Calculated properties

α-cristobalite SiO<sub>2</sub>(101) surface with a coverage of 4.9 Cl/nm², etch step (*O)3SiCl + H2O(g) → (*O)2SiCl(OH) + *OH (H2O breaking the Si-O back bond), in-plane cell area of 1.63 nm²
functional: transition-state theory on r²SCAN+rVV10
remark: this method missed its lab check on barriers
log10(r/s⁻¹) for barrier crossing per vacant site from the gas at 1 Torr and 25 °C: -15.3
log10(r/s⁻¹) for barrier crossing per vacant site from the gas at 1 Torr and 250 °C: -7.8
log10(r/s⁻¹) for barrier crossing per vacant site from the gas at 1 Torr and 600 °C: -3.7
log10(k/s⁻¹) for barrier crossing from the adsorbed state at 25 °C: -10.2
log10(k/s⁻¹) for barrier crossing from the adsorbed state at 250 °C: -1.1
log10(k/s⁻¹) for barrier crossing from the adsorbed state at 600 °C: 3.7